{"compound": "fluorinated β-Ga2O3(010) with 11.6×10¹⁴ F/cm²", "system": "ligand transfer F* + SiCl4 → Cl* + SiFCl3, which hands Cl to a top Ga atom (originally bonded to 3 F and 2 O; already with 2 Cl in place of as many F), 1.37 nm² surface cell", "method": "r²SCAN+rVV10", "remark": "the surface is metastable, as it has a lower form", "Bader charge on the reacting F atom in the transition state [e]": -0.75, "Bader charge on the reacting Ga atom in the transition state [e]": 1.93, "Bader charge on the reacting Si atom in the transition state [e]": 3.00, "Bader charge on the reacting Cl atom in the transition state [e]": -0.75}
{"compound": "bare W(110) surface", "system": "reaction C5HF6O2* + H2O → Hhfac + OH* at a full inhibitor layer of hexafluoroacetylacetone (enol) (bound by Hhfac → C5HO2F6* + ½ H2; 2.0 per nm²), 1.48 nm² supercell", "method": "r²SCAN+rVV10", "Bader charge on the reacting F atom in the transition state [e]": -0.68, "Bader charge on the reacting H atom in the transition state [e]": 0.66}
{"compound": "RuAl(110) with 1.0 F per nm² on its terrace", "system": "etch step *AlF + *F → AlF2(g) (the Al is an adatom, and takes F from the terrace), 1.00 nm² cell", "method": "r²SCAN+rVV10", "remark": "r2SCAN+rVV10's magnetism here may be an artefact", "Bader charge on the reacting F atom in the transition state [e]": -0.89}
{"compound": "Mo(110) with 3.6 F per nm² on its terrace", "system": "etch step *MoO + *F → MoOF(g) (the Mo is an adatom, and takes F from the terrace), 1.12 nm² cell", "method": "r²SCAN+rVV10", "Bader charge on the reacting F atom in the transition state [e]": -0.77}
{"compound": "(111) face of TiN with a complete fluorine adlayer in the bulk-continuation nitrogen sites", "system": "reaction F* + aniline → NHPh* + HF, 0.93 nm² supercell", "method": "r²SCAN+rVV10", "Bader charge on the reacting F atom in the transition state [e]": -0.76, "Bader charge on the reacting N atom in the transition state [e]": -1.31, "Bader charge on the reacting H atom in the transition state [e]": 0.68}
{"compound": "AlF3 in amorphous form", "system": "ligand transfer F* + AlCl(CH3)2 → CH3* + AlFCl(CH3), which hands CH3 to a top Al atom (originally bonded to 5 F), 1.39 nm² surface cell", "method": "r²SCAN+rVV10", "remark": "one site of one small amorphous model", "Bader charge on the reacting F atom in the transition state [e]": -0.92, "Bader charge on the reacting C atom in the transition state [e]": -0.71}
{"compound": "Nb(110) with 0.8×10¹⁴ F/cm² on its terrace", "system": "etch step *NbOF2 + *F → NbOF3(g) (the Nb is an adatom, and takes F from the terrace), 1.23 nm² surface cell", "method": "r²SCAN+rVV10", "remark": "the saddle may be that of another motion", "Bader charge on the reacting F atom in the transition state [e]": -0.80}
{"compound": "fluorine-passivated wurtzite ZnO(10-10) with 11.9 fluorine atoms per nm²", "system": "ligand transfer F* + AlCl(CH3)2 → CH3* + AlFCl(CH3), which hands CH3 to a top Zn atom (originally bonded to 4 F and 1 O), 1.34 nm² surface cell", "method": "r²SCAN+rVV10", "remark": "the surface is metastable, as it has a lower form", "Bader charge on the reacting F atom in the transition state [e]": -0.87, "Bader charge on the reacting Al atom in the transition state [e]": 2.45, "Bader charge on the reacting C atom in the transition state [e]": -0.35}
{"compound": "LaF3 (0001)", "system": "ligand transfer F* + HCl → Cl* + HF, which hands Cl to a top La atom (originally bonded to 9 F), 1.33 nm² surface cell", "method": "r²SCAN+rVV10", "Bader charge on the reacting F atom in the transition state [e]": -0.77, "Bader charge on the reacting H atom in the transition state [e]": 0.63, "Bader charge on the reacting Cl atom in the transition state [e]": -0.68}
{"compound": "fluorinated α-Al2O3(0001), with 15.3 F per nm²", "system": "ligand transfer F* + AlCl(CH3)2 → Cl* + AlF(CH3)2, which hands Cl to a top Al atom (originally bonded to 3 O and 3 F), 1.37 nm² cell", "method": "r²SCAN+rVV10", "Bader charge on the reacting F atom in the transition state [e]": -0.93, "Bader charge on the reacting Cl atom in the transition state [e]": -0.83}